DFT results

When ordered Ge₀.₅Si₂.₅N₄ (space group Pm) (-2.25% [001] uniaxial strain, lateral dimensions fixed) is calculated with GGA-PBE (remark: doubtful), the energy relative to the unstrained cell is 6.896 meV/atom.
We ran MACE-MPA-0+D3(BJ) (machine-learned potential) on ordered In₀.₅Sc₀.₅N (space group P3m1) (-2% axial strain in the [1-100] direction) and found that its energy relative to the unstrained cell is 2.253 meV/atom and its uniaxial stress, positive in tension is -2.391 GPa.
We ran MACE-MPA-0 (machine-learned potential) on WO3 (space group P4/nmm) (-1.5% biaxial strain in the (100) plane) and found that its energy relative to the unstrained cell is 5.052 meV/atom and its mean in-plane stress, positive in tension is -3.801 GPa.
When ZrSnO₄ (space group P-3m1) (biaxial ε∥ = +1.5%, (0001) plane) is calculated with DFT-LDA, the energy relative to the unstrained cell is 7.649 meV/atom and the mean in-plane stress, positive in tension is 6.237 GPa.